Compound & Symmetry & Case & Functional & Remark & Energy of formation [eV per atom] & lab value \\
\hline
CSi3 & C2, monoclinic & - & DFT-PBEsol & doubtful: it includes the strain energy of another functional's geometry & 0.38 & - \\
CrReS6 (chromium rhenium sulfide) & P4/m, tetragonal & - & r²SCAN+rVV10 & - & -0.25 & - \\
TiNbC2 (titanium niobium carbide) & P4/mmm, tetragonal & - & SevenNet-0 (machine-learned potential) & - & -0.75 & - \\
In2AlGaSb4 & R3m & - & DFT-PBE & - & -0.13 & - \\
In2SeS & - & 2D sheet & DFT-PBE & - & -0.53 & - \\
intermetallic TiWCo2 & P4/mmm, tetragonal & - & DFT-PBEsol & - & -0.15 & - \\
Ti3VO6 & R3 & - & DFT-PBE & - & -2.92 & - \\
HfTa2MoC4 (hafnium tantalum molybdenum carbide) & R3m, rhombohedral & - & DFT-r2SCAN & - & -0.66 & - \\
HfZrO4 (hafnium zirconium oxide) & Cmmm, orthorhombic & - & DFT-PBE & - & -3.43 & - \\
TiVNbCo9 & P4mm & - & DFT-PBE & - & -0.20 & - \\
Rb2CO3 & P6_3/mcm, hexagonal & - & DFT-PBE & doubtful: it includes the strain energy of another functional's geometry & -1.74 & Rb2CO3 (P21/c): formation enthalpy -273.22 kcal/mol (298 K) \\
AgCuAu2 & P4/mmm & - & MS2 & doubtful: it includes the strain energy of another functional's geometry & -0.04 & - \\